Computed values

| crystal | symmetry | case | method | remark | result |
|---|---|---|---|---|---|
| BeGeN2 | - | (110) thin film, about 7 Å thick (on the ordered crystal's own axes), with Cd for the outermost Be | HISS+SOC | - | E_vac − E_CBM 2.89 eV |
| tetragonal Ag8Ni | I4/mmm | gold at the silver position (next to 10 Ag and 2 Ni), 1 in 24 | r2SCAN meta-GGA | - | substitutional energy -0.29 eV |
| pyrite-type PbO2 | Pa-3 | C substituting for O, 1 in 16 | DFT (PBEsol) | - | substitutional energy 3.29 eV |
| tetragonal BaC2Mn2 | I4/mmm | - | SevenNet-0 (machine-learned potential) | - | compression modulus 71 GPa |
| AsYZr | - | (100) thin film, about 8 Å thick (on the ordered crystal's own axes) | DFT (PBEsol) | - | unit-cell parameter a 4.074 Å; cell parameter along the b axis 7.820 Å; mean NN distance 2.842 Å; separation of the outermost nuclei along the surface normal 6.304 Å |
| Cu3Au-type CrPt3 | - | - | HSE06 hybrid DFT | - | calculated bandgap 0.00 eV |
| rhombohedral CuO2Sc | - | (11-20) facet, 9.6 Å film | DFT (PBEsol) | - | IP 4.31 eV |
| L12 Tl3Y | - | (1 1 1) facet, 10.8 Å film | DFT (PBEsol) | doubtful | DOS near EF (about ±0.2 eV) 0.629 states/eV per atom |
| trigonal Cl3Li6N | P-3m1 | (11-20) facet, 7.2 Å film | DFT-LDA | doubtful: it includes the strain energy of another functional's geometry | surface energy γ 0.55 J/m² |
| In8Zn | - | (100) thin film, about 10 Å thick ({110} on the underlying cubic axes), with Hg for the outermost In | DFT (PBEsol) | - | mean NN distance 3.072 Å; separation of the outermost nuclei along the surface normal 7.778 Å; first-neighbor distance from a substitutional site to the film's host atoms 3.067 Å |
| MnRhCoSi | F-43m | (110) surface, 8.1 Å film | HSE06 hybrid DFT | doubtful | work function Φ 4.65 eV |
| triclinic Cl3MoS | P-1 | oxygen at the chlorine position (site 2 of 3), 1 in 24 | HSEsol | - | calculated maximum gap around the Fermi energy 1.991 eV; calculated ε(lowest unoccupied) − ε(highest occupied) 1.991 eV; total magnetic moment per cell 7 μ_B; maximum atom-resolved spin moment 0.780 μ_B |